| Formula | Symmetry | System | Theory | Remark | Result |
|---|---|---|---|---|---|
| rhombohedral SrAuNiZn | R3m, #160 | - | hybrid DFT (HSE06) | - | average DOS within approximately ±0.2 eV of the Fermi level 0.434 states/eV per atom; average band velocity magnitude at EF 6.384 10⁵ m/s |
| ScInS2 | R-3m | - | DFT-PBEsol | - | C33 111.0 GPa; C44 28.60 GPa; Poisson's ratio νH in the Hill approximation 0.257; longitudinal sound velocity vl (polycrystalline) 4.736 km/s; transverse wave speed cT in a polycrystalline solid 2.707 km/s; ΘD (elastic) 321.5 K |
| tetragonal HfPtNi2 | P4/mmm, #123 | on the lattice of HfPtPd2 | MS2 | - | calculated band gap Eg 0.0 eV |
| Rh2AlSi2 | P-3m1 | - | DFT-PBEsol | - | C33 364.5 GPa; C44 43.29 GPa; Poisson's ratio νH in the Hill approximation 0.345; longitudinal sound velocity vl (polycrystalline) 6.309 km/s; transverse wave speed cT in a polycrystalline solid 3.072 km/s; ΘD (elastic) 422.9 K |
| orthorhombic PdSe2F | C2221, #20 | +3% uniaxial strain along [100] | DFT (r2SCAN) | - | a 6.754 angstrom; unit-cell parameter b 7.814 angstrom; c 5.841 angstrom; ρ_calc 6.106 g/cm³; ⟨dNN⟩ 2.224 angstrom; shortest Se nearest-neighbour distance 2.263 angstrom |
| orthorhombic Au7Cu | Fmmm, #69 | - | SCAN+rVV10 | - | calculated band gap Eg 0.0 eV |
| tetragonal MnZn3Te4 | P-42m, #111 | - | DFT (LDA) | doubtful: it includes the strain energy of another functional's geometry | heat of formation -0.2 eV/atom |
| rhombohedral MgPO3 | R-3, #148 | - | DFT (r2SCAN) | - | heat of formation -1.9 eV/atom |
| tetragonal BaRh2GaAs | I4mm, #107 | - | BLYP | - | average DOS within approximately ±0.4 eV of the Fermi level 0.351 states/eV per atom |
| rhombohedral ordered AlP0.5Sb0.5 | R3m, #160 | at 1 GPa | DFT (r2SCAN) | - | a 4.093 angstrom; c 20.19 angstrom; ρ_calc 3.516 g/cm³; ⟨dNN⟩ 2.441 angstrom; shortest Sb nearest-neighbour distance 2.582 angstrom; distance from Sb to its farthest first-shell neighbor 2.649 angstrom |
| tetragonal Rb2MnI5Br | I4mm, #107 | - | DFT (r2SCAN) | - | volume 39 A^3/atom |
| trigonal MgBe5S2Te4 | P3m1, #156 | +1.5% uniaxial strain along [0001] | r2SCAN+SOC | - | energy relative to the unstrained structure 1.948 meV atom⁻¹; uniaxial normal stress (compression negative) 1.935 GPa |
| monoclinic Mg2RhAl2In | C2/m, #12 | - | PET-MAD-S 1.6 (machine-learned potential) | - | isotropic shear modulus μ (Hill approximation) 49.67 GPa; Hill-averaged Young's modulus 124.5 GPa; highest Γ-point phonon frequency of the simulation cell 413.9 cm^-1; Poisson's ratio νH in the Hill approximation 0.253; longitudinal sound velocity vl (polycrystalline) 5.532 km/s; transverse wave speed cT in a polycrystalline solid 3.181 km/s |
| tetragonal PbSe2 | I4/mcm, #140 | at 0.5 GPa | SOGGA | without LO-TO splitting | top zone-centre optical mode 264 cm^-1 |
| tetragonal Sc3CuAl2 | P4/mmm, #123 | - | SevenNet-l3i5 (machine-learned potential) | - | lowest zone-center optical phonon frequency (negative if imaginary) 94.80 cm^-1 |
| orthorhombic LuAgCuZn3 | Amm2, #38 | - | DFT-PBEsol | - | volume 16 A^3/atom |